Simulation summary

According to PET-OMAD-S (machine-learned potential), rhombohedral BiNiO₃ (space group R3c, #161) (remark: without LO-TO splitting) has a highest phonon wavenumber at q = 0 (without LO–TO splitting) of 546 cm⁻¹.

At the r²SCAN+rVV10 level, trigonal Mg₂Y₃Ga (space group P3̄m1, #164) (remark: doubtful: it includes the strain energy of another functional's geometry) shows an E_f of -0.3 eV/atom.